Crystal & Symmetry & Functional & DOS within ~0.4 eV of E_F [states/eV per atom] \\
\hline
ordered TiS1.2Te0.8 & P3m1 & LDA & 0.513 \\